Computed values

SevenNet-0 (machine-learned potential) run on Ti3MoCu3 in R3m (remark: doubtful: it relaxed to a cell whose proportions differ from the given one's by over 8%) finished: elastic constant C44 = 14.52 GPa, Poisson's ratio (Hill average) = 0.441, longitudinal speed of sound in a polycrystal = 4.668 km/s, transverse speed of sound in a polycrystal = 1.519 km/s, elastic Debye temperature = 210.2 K
PET-MAD-S 1.6 (machine-learned potential) run on BiTaO4 in I41/amd finished: elastic constant C44 = 30.79 GPa, Poisson's ratio (Hill average) = 0.356, longitudinal speed of sound in a polycrystal = 4.548 km/s, transverse speed of sound in a polycrystal = 2.148 km/s, elastic Debye temperature = 287.7 K
SevenNet-0 (machine-learned potential) run on Pd4Au5 in I4/mmm finished: elastic constant C44 = 40.67 GPa, Poisson's ratio (Hill average) = 0.413, longitudinal speed of sound in a polycrystal = 3.410 km/s, transverse speed of sound in a polycrystal = 1.315 km/s, elastic Debye temperature = 172.9 K
MACE-MPA-0 (machine-learned potential) run on tetragonal Ir₄HgTl₃ in P4/mmm finished: elastic constant C44 = 52.66 GPa, Poisson's ratio (Hill average) = 0.396, longitudinal speed of sound in a polycrystal = 3.405 km/s, transverse speed of sound in a polycrystal = 1.413 km/s, elastic Debye temperature = 181.6 K
MACE-MPA-0 (machine-learned potential) run on SrMg2P2O8 in R-3 finished: elastic constant C44 = 38.71 GPa, Poisson's ratio (Hill average) = 0.216, longitudinal speed of sound in a polycrystal = 5.953 km/s, transverse speed of sound in a polycrystal = 3.584 km/s, elastic Debye temperature = 517.8 K
MACE-MPA-0 (machine-learned potential) run on tetragonal RuPt₃Al₄ in P4/mmm finished: elastic constant C44 = 78.60 GPa, Poisson's ratio (Hill average) = 0.354, longitudinal speed of sound in a polycrystal = 5.149 km/s, transverse speed of sound in a polycrystal = 2.446 km/s, elastic Debye temperature = 338.2 K
PET-OMat-S+D3(BJ) (machine-learned potential) run on tetragonal Ti₂Fe₂Rh₂GaAl in P4̄m2 finished: elastic constant C44 = 118.1 GPa, Poisson's ratio (Hill average) = 0.261, longitudinal speed of sound in a polycrystal = 6.634 km/s, transverse speed of sound in a polycrystal = 3.773 km/s, elastic Debye temperature = 533.3 K
PET-OMat-S (machine-learned potential) run on hexagonal Sc₂InTe in P6₃/mmc finished: elastic constant C44 = 45.58 GPa, Poisson's ratio (Hill average) = 0.343, longitudinal speed of sound in a polycrystal = 4.095 km/s, transverse speed of sound in a polycrystal = 2.001 km/s, elastic Debye temperature = 226.8 K
MACE-MPA-0 (machine-learned potential) run on tetragonal YTi₂Al₄ in I4/mmm finished: elastic constant C44 = 57.10 GPa, Poisson's ratio (Hill average) = 0.239, longitudinal speed of sound in a polycrystal = 6.526 km/s, transverse speed of sound in a polycrystal = 3.820 km/s, elastic Debye temperature = 479.0 K
EAM (force field) run on PdNi12Ag3 in P4/mmm finished: elastic constant C44 = 62.29 GPa, Poisson's ratio (Hill average) = 0.349, longitudinal speed of sound in a polycrystal = 4.417 km/s, transverse speed of sound in a polycrystal = 2.128 km/s, elastic Debye temperature = 305.7 K
MACE-MPA-0 (machine-learned potential) run on trigonal Zr₃NbAl₂C₂ in P3m1, using the Zr₃NbIn₂C₂ cell parameters finished: elastic constant C44 = 66.57 GPa, Poisson's ratio (Hill average) = 0.210, longitudinal speed of sound in a polycrystal = 6.142 km/s, transverse speed of sound in a polycrystal = 3.723 km/s, elastic Debye temperature = 469.5 K
PET-OMat-S (machine-learned potential) run on rhombohedral Sr₄AgAu₂Bi in R3̄m finished: elastic constant C44 = 16.29 GPa, Poisson's ratio (Hill average) = 0.294, longitudinal speed of sound in a polycrystal = 2.393 km/s, transverse speed of sound in a polycrystal = 1.292 km/s, elastic Debye temperature = 136.1 K